DFT results

formula  system  method  Lu 6s weight in the excess-electron MO of the relaxed anion [%]  Lu 5d weight in the excess-electron MO of the relaxed anion [%]  C 2p weight in the excess-electron MO of the relaxed anion [%]  C 2s weight in the excess-electron MO of the relaxed anion [%]  proportion of the additional electron's orbital in the relaxed negative ion not described by the free atoms' occupied shells [%]  rms radius of the added electron's orbital at the anion equilibrium geometry [Å]
gaseous LuMe2  name: dimethyllutetium  ωB97M-V//ωB97X-D3(BJ)  56  10  7  5  22  2.7